Calculated properties

crystal & space group & case & method & remark & result \\
\hline
SiH3(NMe2) adsorbed on Co(0001), with a full layer of H in fcc hollows & - & adsorbed without dissociation, 1.19/nm² & r2SCAN+rVV10 & - & net Bader charge of the adsorbate 0.02 e; work function change upon adsorption -0.35 eV; adsorbate spin magnetic moment from Hirshfeld partitioning (absolute value) 0.01 μB \\
gaseous Si(NH3) & - & name: amminesilicon & binary-encounter-Bethe (BEB) theory on G0W0 levels//ωB97X-D3(BJ) & this method missed its lab check & peak total electron-impact ionisation cross-section 8.67 Å² \\
Mo at the fcc Ir Σ9 (221)[1-10] symmetric tilt GB & - & areal solute density 1/0.89 nm⁻² & DFT-PBEsol & the same calculation in r2SCAN missed its lab check & impurity segregation energy from substitutional solution in bulk iridium, energetically most favourable site (negative if bound) -0.19 eV \\
gas-phase ligand exchange NiH(tmeda)Cl + BH3 → NiH2(tmeda) + BH2Cl & - & tmeda: tetramethylethylenediamine & ωB97X-D3(BJ) & a ground state's spin is unsure & ΔS‡ (298 K, 1 bar, singlet path, vs. separated reactants) -163.9 J/(mol K); change in zero-point energy on going from the free reactants to the singlet transition state 10.8 kJ mol⁻¹ \\
zinc-blende GaP & F-43m & Ti on Ga's site, charge -1, spin 1, about Td symmetry, nucleus: P with 4 Ga at 2.35 to 2.36 Å, 5.97 Å from the atom with the most spin, mean of 12 alike & r2SCAN on HSE06 geometries & - & ∫(ρ↑ − ρ↓) dV over the atom's Voronoi cell 0.004 electrons \\
wurtzite AlN & P63mc & Hf on Al's site next to Ti on Al's site, in its lowest form at each charge & DFT (r2SCAN) & the spin is unsure; not checked against measurements & trap level E$_{t}$ − E$_{v}$ (1-/0) 4.36 eV; pressure coefficient of the (0/-1) charge transition level with respect to the valence band edge 14 meV/GPa; pressure coefficient of E$_{C}$ − ε(0/-1) 28 meV/GPa \\
the reaction Ni(tmeda)Cl* + Al(CH3)3Cl* → Ni(tmeda)(CH3)Cl* + Al(CH3)2Cl* on Al/Ni-terminated NiAl(110) & - & tmeda: tetramethylethylenediamine & optB88-vdW//rev-vdW-DF2 & the same calculation in rev-vdW-DF2 missed its lab check; a lower minimum lies just before the saddle; only an estimate, as no saddle converged; further bonds break past the saddle & activation energy E$_{a}$ (reference: reactants adsorbed separately) 0.93 eV \\
amorphous oxide with a metal composition of In:Ga:Zn = 1:3:2 & - & O atom (bonded to 2 Ga and 1 Zn; 3.86 Å from the defect) at an O vacancy with one H 2.5 Å away (charge -1; as H on metal; the missing O was bonded to 2 In, 1 Ga and 1 Zn; the metals nearest to the vacant site are In at 1.8 Å, In at 1.9 Å, Ga at 2.3 Å, Zn at 2.5 Å and Zn at 3.7 Å) & HSE06 on r2SCAN geometries & such values missed their lab check; a learned potential made the glass; metals trap two of the electrons, and in HSE06 such forms are almost never as stable as charge +1 & ¹⁷O C_Q -2.90 MHz \\
La/Sc co-doped BaTiO$_{3}$ perovskite (2 La replacing Ba and 2 Sc replacing Ti per 8 f.u.) & - & single SQS supercell, relaxed to zero stress, Cm symmetry, pseudocubic lattice with a ≤ b ≤ c, monodomain at 0 K, strain clamped & DFT-PBEsol & the same calculation in r2SCAN+rVV10 missed its lab check; the cell is polar, so this may be a frozen ferroelectric's response & mean static relative permittivity 60.2; static relative permittivity along the a axis 53.9; zero-frequency dielectric constant for E ∥ b 53.9; static dielectric constant along c 72.9 \\
hydroxylated anatase TiO$_{2}$(001) surface (4.7 terminal OH/nm²) & - & N atom (bonded to 2 C and Si) of intact adsorbed SiMe2(NMe2)2, surface coverage 0.78 nm⁻² & HSE06 ΔSCF on r2SCAN+rVV10 geometries & not checked against measurements; the real surface's full reconstruction is left out; at best metastable, as a reacted form is lower & N 1s binding energy shift relative to N bonded to 2 C and one Si in gas-phase SiMe2(NMe2)2 0.26 eV \\
alpha-Al2O3 & R-3c & Ca on Al's site next to Si on Al's site, charge -1, spin 1/2, about C1 symmetry, nucleus: Al with 6 O at 1.83 to 2.02 Å, 3.43 Å from the atom with the most spin & hybrid DFT (HSE06) & this charge is never the stable one & ²⁷Al nuclear quadrupole coupling constant (NQCC) 2.91 MHz; quadrupolar asymmetry parameter η$_{Q}$ 0.18; ∫(ρ↑ − ρ↓) dV over the atom's Voronoi cell 0.007 electrons; net s-electron spin within the atom's projector augmented-wave sphere 0.003 electrons; atomic p spin population ρ$_{p}$ (PAW sphere) 0.003 electrons; integrated d spin density inside the atomic PAW sphere 0.001 electrons \\
GaN & - & beryllium at the gallium position next to manganese at the gallium position (Be$_{Ga}$–Mn$_{Ga}$), charge +1, spin 1, about Cs symmetry, nucleus: Ga with 4 N at 1.92 to 2.04 Å, 3.19 Å from the atom with the most spin, mean of 2 alike & r2SCAN on HSE06 geometries & the isotropic part lacks core polarization; in a test radical the isotropic part was over 25% off the all-electron value & gallium-69 contact hyperfine constant 31.5 MHz; Ga-69 dipolar hyperfine constant A$_{dip}$ (A∥ = A$_{iso}$ + 2A_dip) 2.60 MHz \\
amorphous SiO$_{2}$ with a surface OH concentration of 4.1 per nm² & - & reaction O-H* + O-GeF3* → (O)2GeF2* + HF (later ligand exchange; following O-H* + GeF4 → O-GeF3* + HF; the grafted Ge is bonded to one O and one OH of the surface), in-plane supercell area 1.45 nm² & transition-state theory on RPBE//r2SCAN+rVV10 & r2SCAN+rVV10 missed its lab check on barriers; one patch of a glass that a learned potential made & log10(k/s⁻¹) at 100 °C 0.9; log10(k/s⁻¹) at 200 °C 3.3; log10(k/s⁻¹) at 300 °C 4.9; log10(k/s⁻¹) at 400 °C 6.0 \\
bare 4H-SiC(11-20) & - & etch step SF6(g) → 4 F (each on 1 Si) + SF2 (on 1 C) (SF6 breaking its S-F bond), 1.07 nm² slab cell & r2SCAN+rVV10 & its electronic state is in doubt & change in zero-point energy from the separated reactants to the product -0.09 eV \\
AlN:Zn,Zr (16.7 and 16.7 cat%, respectively), layered hexagonal structure with the layers fixed flat & - & pinned to the wurtzite polymorph's (0001) surface mesh, biaxial in-plane strain of -3%, cation disorder from a single Al$_{32}$Zn$_{8}$Zr$_{8}$N$_{48}$ SQS & HSE06 on r2SCAN+rVV10 geometries & not checked against measurements & energy of the highest occupied state measured from the wurtzite film's, with the anions as the common reference 0.19 eV; lowest unoccupied level with respect to that of the wurtzite film, using the anions for alignment 0.20 eV \\
Ni$_{2}$Si & Pnma & vacancy-mediated migration of calcium, Ni-site species + V_Ni pair, cell setting with b < a < c & RPBE on r2SCAN geometries & the same calculation in r2SCAN missed its lab check; an upper bound & Q at fixed vacancy concentration 1.04 eV \\
Ta & Im-3m & argon replacing tantalum at the 71-degree mixed (1/2)⟨111⟩ dislocation, b = 1/2⟨111⟩, line direction ⟨111⟩, slip plane (110), defect spacing of 8.5 Å along the line & DFT-PBEsol & - & nearest-neighbor distance of Ar at the dislocation core 2.51 Å; Löwdin charge on Ar at the dislocation core 0.58 e; distance of the lowest-energy site from the dislocation core centre 1.0 Å; excess Voronoi volume of its most stable site in the clean dislocation core -4.3 % \\
oxygen-deficient ferroelectric o-phase HfO$_{2}$ (Pca2_1), uncompensated, O-site vacancy fraction 3.12% & - & (111) film, +2% biaxial strain, Hf$_{32}$O$_{62}$ supercell, uniform polarization reversal via the tetragonal phase & r2SCAN+rVV10 & this method missed its lab check; the tetragonal structure is distorted; real films switch at far lower fields & theoretical intrinsic coercivity from the steepest slope of the polarization-reversal path, forward 14.9 MV/cm; theoretical intrinsic coercivity from the steepest slope of the polarization-reversal path, backward 16.0 MV/cm \\
a free-standing (111) film of 5 cation layers cut from rhombohedral (R3) HfO2 & - & indexed on a 5.1 × 5.1 × 5.1 Å cell, with 4 H2O taken up on each face per 44 Å² cell, faces named by its polarization as cut & LDA on r2SCAN+rVV10 geometries & not checked against measurements; the film left that phase as it relaxed, and what it became depends on the search; some molecules are loosely bound and turn easily; sensitive to the arrangement of H & vacuum level difference between the polar faces (positive minus negative) 0.79 eV \\
m-O$_{2}$Zr & - & carbon in an interstitial position (C$_{i}$), M$_{tot}$ = 1 μ_B at q = -1, M$_{tot}$ = 0 μ_B at q = -2, metastable state at q = -1 & hybrid DFT (HSE06) & one charge is never the lowest (negative U); the host also self-traps holes; such values missed their lab check & emission FWHM at 0 K for hole capture in charge state -2 0.54 eV \\
(110) facet of CuCl & - & reaction Cu* + Cl* + CH3CN(g) → Cu vacancy + CuCl(CH3CN)(g) at a top Cu atom (originally bonded to 3 Cl), 1.60 nm² slab cell & HSE06-D3(BJ)//r2SCAN+rVV10 & not checked against measurements; the whole slab distorted, so it may not be the real surface & energy change of the overall reaction per etched atom 1.12 eV \\
polar orthorhombic (space group No. 29) Hf$_{0.5}$Zr$_{0.5}$O$_{2}$ with Si on 3.12% of cation sites and uncompensated V_O on 3.12% of the O sublattice & - & zero pressure, single Zr$_{16}$Hf$_{15}$SiO$_{62}$ SQS realization, uniform (no nucleation or domain walls) switching via Pbcm with through-plane O displacement past the cations & r2SCAN+rVV10 & - & transition-state volume per cation 32.72 Å^3; calculated electronic band gap (at the transition state) 2.04 eV \\
the aqueous cleavage of the Si-Si bond of SiF3-SiH3 (a cluster model of silicon) by acid hydrolysis with H3O⁺ & - & 3 further explicit waters, etchant at 1 mol/L, associative path & B3LYP-D4/C-PCM & this method missed its lab check; probably too high, as the hydronium must stay beside the bond & Gibbs free energy increase at 25 °C between the two points that define the ωB97M-V barrier 183.2 kJ mol⁻¹ \\
Cu & Fm-3m & periodically ordered alloy containing 1 Si_Cu per 16 Cu lattice sites, charge-neutral Cu$_{15}$Si supercell (Im-3m) under uniaxial tensile stress along [110] & RPBE & not checked against measurements; earlier instabilities weren't tested & ideal tensile strength (first maximum of the true stress) 4.19 GPa; ε$_{eng}$ at peak tensile stress 7.5 %; relative change in theoretical tensile strength σ$_{th}$ vs. the pure host -5.5 % \\
ordered Ga$_{0.125}$Al$_{0.875}$N & Cm & magnesium in an interstitial position (Mg$_{i}$), alloy with ordered site occupancies & DD-RSH-CAM & a lower state may be missing; a charge may not be stable; the carriers may be the host's own; a further charge may be stable; this method missed its lab check & q$_{min}$ (lowest stable charge state) 0.00 e \\
β-N$_{4}$Si$_{3}$ & - & hafnium at the silicon position next to a silicon-on-nitrogen antisite (Hf$_{Si}$–Si$_{N}$), charge -2, spin 1/2, on the N site with 3 Si at a mean 1.74 Å, about C1 symmetry, nucleus: Si with 4 N at 1.70 to 1.75 Å, 5.11 Å from the atom with the most spin & r2SCAN on HSE06 geometries & - & ∫(ρ↑ − ρ↓) dV over the atom's Voronoi cell 0.010 electrons \\
reaction Ge(GeH$_{3}$)(OH)$_{2}$-GeH$_{3}$ + H2O (Ge-Ge cleavage, aqueous, Ge cluster model) & - & +4 explicit H2O, pure H2O, associative & PBE0-D3(BJ)/SMD//B3LYP-D4 & this method missed its lab check; the change with temperature is unreliable; ωB97M-V's barriers for Ge and SiGe are far above those from measured etch rates & log10 of the pseudo-first-order Eyring rate constant per bond in s⁻¹ at 80 °C in pure water -7.7; log10 of the pseudo-first-order Eyring rate constant per bond in s⁻¹ at 160 °C in pure water -5.8 \\
Si$_{2}$Ta & P6$_{2}$22 & nitrogen in an interstitial position (N$_{i}$), at 1 bar N$_{2}$, assuming no compound formation & r2SCAN+rVV10 on rescaled r2SCAN geometries & not checked against measurements & log₁₀ c$_{eq}$ (dissolved N atoms per host atom, T = 100 °C) -27.6; log₁₀ c$_{eq}$ (dissolved N atoms per host atom, T = 400 °C) -17.4; log₁₀ c$_{eq}$ (dissolved N atoms per host atom, T = 800 °C) -12.7 \\
C & Fd-3m & substitutional silicon impurity next to a carbon vacancy (Si$_{C}$–V$_{C}$), spin state with total moment 2 μB for defect charge 0 and 1 μB for defect charge -1 & HISS & such values missed their lab check & E$_{em}$ for electron capture at q = 0 (vertical, if radiative) 3.90 eV; optical ionization energy (vertical) for electron detrapping from charge -1 4.49 eV; E$_{em}$^vert (h⁺ capture, initial q = -1) 1.52 eV; vertical optical transition energy for hole ionization at q = 0 2.12 eV \\
CNb & Fm-3m & vacancy-mediated migration of nickel, on the Nb sublattice, in a pair with one Nb vacancy & PBEsol on r2SCAN geometries & not checked against measurements; the ideal crystal is unstable in this method; a lower path may be missing; activation energies built on it missed their lab check & migration energy for three-dimensional diffusion 3.85 eV; maximum saddle-point energy of the dopant-moving jumps, with the lowest dopant–vacancy pair as zero 0.56 eV \\
ordered Hf$_{0.5}$Zr$_{0.5}$O$_{2}$ & Pc & fluorine at the oxygen position next to hydrogen in an interstitial position (F$_{O}$–H$_{i}$), 1Hf+2Zr-coordinated O site (mean 2.11 Å), net spin polarization 1 μB in the -1 charge state and 0 μB in the -2 charge state & DFT (r2SCAN) & one charge is never the lowest (negative U); one vibration describes it poorly; the host also self-traps holes; from an extrapolated curve; such barriers missed their lab check, and real ones can be far lower & nonradiative hole capture barrier in the Marcus approximation, charge state -2 before capture 1.05 eV \\
amorphous In-Zn mixed oxide with a molar In-to-Zn ratio of 1:3 & - & Zn atom (bonded to 4 O; 3.37 Å from the defect) at interstitial H (charge -1; as a hydroxyl; nearest metals In at 2.6 Å, Zn at 2.7 Å, In at 2.7 Å, Zn at 2.9 Å and Zn at 2.9 Å) & LAK on r2SCAN geometries & such values missed their lab check; a learned potential made the glass; it may ionize in a larger cell; metals trap two of the electrons, and in HSE06 such forms are almost never as stable as charge +1; includes a lasting rearrangement of the glass & ⁶⁷Zn NMR quadrupolar coupling parameter C_Q 44.3 MHz \\